Simulation summary

formula & symmetry & case & theory & remark & result \\
\hline
SnSe2 & - & sheet, on the lattice of SnS2 & HSE03 & - & computed lowest direct band-gap energy E$_{dir}$ 1.585 eV \\
ordered Ta$_{1.5}$Nb$_{1.5}$Ge & R32 & - & LAK & doubtful: it includes the strain energy of another functional's geometry & E$_{form}$ -0.19 eV atom⁻¹ \\